- single Sb atom on suspended single-layer GaSe with one V_Se in the top face, at its adsorption site for approach from above: r2SCAN+rVV10 Bader charge of Sb -0.24 e, Hirshfeld magnetic moment of Sb 0.49 μ_B, net magnetic moment (spin) 1 μ_B, shortest Sb-Ga distance 2.56 angstrom
- argutite (GeO₂), O vacancy defect, charge +1, spin 1/2, about C2v symmetry, nucleus: Ge with 5 O at 1.78 to 1.85 Å, 3.7 Å from the atom with the most spin: PBEsol on HSE06 geometries (remark: this charge is never the stable one) ⁷³Ge quadrupolar coupling constant -20.9 MHz, site spin magnetisation (Voronoi-cell integration) 0.055 electrons
- monoclinic HfO₂, Nb-vacancy pair (Nb_Hf–v_O), at the O site with 4 Hf neighbors (average distance 2.20 Å), spin moment 2 μB in the -1 charge state and 1 μB in the -2 charge state: r2SCAN + one-dimensional multiphonon theory with HSE06 coupling (remark: such values missed their lab check badly, and real capture can be far faster) σ_n (direct multiphonon, 300 K, q = -1) 3.5e-19 cm²
- amorphous In-Ga-Zn oxide (In:Ga:Zn = 1:3:2), Ga atom (neighbours O at 1.80, 1.87 and 1.90 Å; nearest metal Zn at 2.79 Å; 1.58 Å from the defect) at an O vacancy (charge +1; the missing O was bonded to 1 Ga and 3 Zn; nearest metals Zn at 1.4 Å, Ga at 1.6 Å, Ga at 3.2 Å, Zn at 3.2 Å and Ga at 3.6 Å): LAK on r2SCAN geometries (remark: a learned potential made the glass; this form is never the stable one in HSE06) s-orbital spin population in the atom's PAW sphere 0.050 electrons, p-electron spin moment of the atom within its PAW sphere 0.079 electrons, d spin density integrated over the atom's PAW sphere 0.015 electrons